DFT results

In the lab, LiNbO3 (R3c) shows a band gap of 4.19 eV (ultraviolet reflectivity). LDA gives LiNbO<sub>3</sub> (lithium niobate) (space group #2) a theoretical bandgap energy of 3.6 eV. HSE06 gives BaAu<sub>3</sub>Ga<sub>2</sub> (space group #191) (lattice parameters set to BaPd<sub>3</sub>Ga<sub>2</sub> values) a mean density of states in a window of roughly ±0.2 eV centred on E<sub>F</sub> of 0.351 states/eV per atom. optB88-vdW gives InAl<sub>3</sub>Ga<sub>2</sub>N<sub>6</sub> (space group #8) (remark: doubtful: it includes the strain energy of another functional's geometry) a ΔH<sub>f</sub> of -1.1 eV/atom. PET-OMat-S (machine-learned potential) gives InScAl<sub>2</sub>Sb<sub>4</sub> (space group #82) a mean atomic volume of 33 Å³ per atom. WC predicts that Zr<sub>3</sub>Zn (space group #223) has a mean density of states in a window of roughly ±0.2 eV centred on E<sub>F</sub> of 0.919 states/eV per atom. PBEsol gives InScO<sub>3</sub> (space group #194) (lattice parameters set to InGaO<sub>3</sub> values) a G<sub>H</sub> of 62.76 GPa, an isotropic Young's modulus in the Voigt–Reuss–Hill (VRH) scheme of 173.7 GPa, a single-crystal elastic constant C11 of 360.0 GPa, a single-crystal elastic constant C12 of 269.3 GPa and a single-crystal elastic constant C13 of 164.1 GPa. r2SCAN+rVV10 predicts that ScZrFeCo (space group #99) has a mean atomic volume of 15 Å³ per atom. When Ge0.3Si0.7 (alloy, amorphous) is measured, the optical gap is 1.5 eV (film, hydrogenated (a-SiGe:H), Tauc plot). HSE06 predicts that ordered Ge<sub>0.3</sub>Si<sub>0.7</sub> (space group #160) (ε<sub>biax</sub> = +0.75% in the (0001) plane) has a theoretical bandgap energy of 1.0 eV. r2SCAN predicts that AlBAs<sub>2</sub> (space group #115) (uniaxial [001] strain of -0.8%) has a mean atomic volume of 18 Å³ per atom. HSE06 gives MgYAlGe<sub>2</sub> (space group #156) a ΔH<sub>f</sub> of -0.6 eV/atom. PBEsol predicts that Al<sub>6</sub>P<sub>2</sub>AsSb<sub>3</sub> (space group #156) has a single-crystal elastic constant C33 of 134.3 GPa, a single-crystal elastic constant C44 of 26.34 GPa, a Voigt-Reuss-Hill Poisson ratio ν<sub>VRH</sub> of 0.279, an empirical-model Hv of 5.020 GPa, a longitudinal acoustic velocity (polycrystalline average) of 5.432 km/s and a polycrystalline transverse sound velocity of 3.007 km/s. LDA predicts that LiCuAl<sub>2</sub>S<sub>4</sub> (space group #82) has a ΔH<sub>f</sub> of -1.2 eV/atom.